formula & symmetry & system & method & remark & result & measured \\
\hline
SiSb & R3m & - & LDA & - & density of states within about 0.2 eV of the Fermi level 0.055 states/eV per atom; shear modulus (Hill average) 23.05 GPa; Young's modulus (Hill average) 56.31 GPa; elastic constant C11 110.9 GPa; elastic constant C12 30.38 GPa; elastic constant C13 16.24 GPa & - \\
lead sulfide (PbS) & Cmcm & at 4 gigapascals & r2SCAN+rVV10 & - & theoretical band gap 1.24 eV & PbS (phase not stated): band gap 0.4 eV (298 K, depends on assumed effective masses, p-n junction measurements) \\
Mg$_2$GeO$_4$ & I4/mmm & - & PBEsol & - & theoretical band gap 2.51 eV & Mg2GeO4 (spinel, Fd-3m): optical gap 5.1 eV (film, spectroscopic ellipsometry) \\
C16H4F10N4 & P-1 & at 1 GPa & DSH & - & theoretical band gap 4.88 eV & - \\
Sr-Y-Ag compound SrY$_4$Ag$_5$ & P4/mmm & - & N12 & - & formation energy -0.22 eV/atom & - \\
scandium manganese cadmium carbide (Sc$_2$MnCdC) & P4/mmm & - & PET-OMat-S (machine-learned potential) & not the ground state & bulk modulus 104 GPa & - \\
Ni-Cu-Al compound Ni$_3$CuAl$_2$ & P3m1 & - & EAM (force field) & doubtful: it relaxed to a cell whose proportions differ from the given one's by over 8% & volume 12.8 Å³/atom & - \\
Sr2TiNbO6 & C2/m & - & r2SCAN & doubtful: it includes the strain energy of another functional's geometry & formation energy -3.29 eV/atom & - \\
yttrium palladium telluride (YPd$_5$Te) & P4/mmm & - & MACE-MPA-0 (machine-learned potential) & - & elastic constant C44 41.89 GPa; Poisson's ratio (Hill average) 0.361; longitudinal speed of sound in a polycrystal 4.124 km/s; transverse speed of sound in a polycrystal 1.923 km/s; elastic Debye temperature 242.8 K & - \\
OsN3O3Br & P63mc & - & r2SCAN+D3(BJ) & - & volume 18.7 Å³/atom & - \\
C$_{22}$H$_{12}$S$_2$ & P2$_1$ & - & HSE06+D3(BJ) & - & mean electron effective mass 1.79 m_e & - \\
Po$_3$AsP & P2/c & under biaxial strain of +2.25% in the (100) plane & r2SCAN+D3(BJ) & - & longest distance from P to its first shell of neighbours 3.251 Å & - \\
Hf-Pt-Ga compound Hf$_4$PtGa & I422 & - & BLYP & doubtful: it includes the strain energy of another functional's geometry & formation energy -0.49 eV/atom & - \\
Ti-Pt-Al compound Ti$_4$Pt$_5$Al & P4/mmm & - & PBEsol & - & density of states within about 0.2 eV of the Fermi level 0.836 states/eV per atom & - \\
calcium cerium oxide (CaCe$_2$O$_4$) & Fd$\bar{3}$m & - & PBEsol & - & bulk modulus 98 GPa & - \\
Co-Ag compound Co$_2$Ag & I4/mmm & - & EAM (force field) & without LO-TO splitting & highest zone-center phonon frequency 251 cm-1 & - \\